First-principles data

In6Cs2Ge3Te14 (P-3m1) by r²SCAN+rVV10 -> shear modulus 10 GPa, Young's modulus 25 GPa
Sc6Sb3N5 (P-3m1) by r²SCAN -> total magnetic moment per atom 0.00 Bohr magnetons per atom
Re3Si (P42/n) by r²SCAN -> mean atomic volume 14.1 Å^3/atom
lithium metathioborate (LiBS2) (I-42d) by r²SCAN -> electron effective mass 0.42 m_e
LiCsO (Cmce) by G0W0 from r²SCAN -> calculated G₀W₀ quasiparticle band gap 4.38 eV
CsInBi (P4/nmm) by r²SCAN+rVV10 -> enthalpy of formation -0.43 eV per atom
Ti8Sn15TeO48 (Cmm2) by HSE -> calculated band gap including spin-orbit coupling 2.38 eV, theoretical density 6.12 g cm⁻³, energy above the lowest-energy combination of other phases 52 meV per atom
ordered Sn0.0625Ge0.5625Si0.375 (F-43m) by r²SCAN -> bulk modulus B 78 GPa
AuBa2O3 (C2/m) by r²SCAN+rVV10 -> shear modulus 34 GPa, Young's modulus 89 GPa
In5Tl4NaSe10 (R-3m) by r²SCAN+rVV10 -> enthalpy of formation -0.72 eV per atom
Ga2Zn3IrNi6(0 0 1) surface (P1) by RPBE -> Ead of C using RPBE 2.35 eV
Zr3O3N2 (P-1), temperature: 1200 by PET-MAD, by classical dynamics -> mean αL (300–1200 K) from uMLIP molecular dynamics 5.7 ppm/K